Simulation summary

Mo in solid solution in hexagonal tantalum nitride [#189] (rich limits set by the pure elements or spontaneous vacancies, ignoring other compounds) was studied in PBEsol on r²SCAN geometries (remark: the same calculation in r2SCAN missed its lab check; may not be converged with the cell's size; this route is in doubt), where its Q (V_Ta mechanism, equilibrium, Ta-rich, from the most stable site) equals 7.00 eV and its activation energy for Ta-vacancy-mediated diffusion at equilibrium under N-rich conditions, referenced to the most stable site equals 4.31 eV.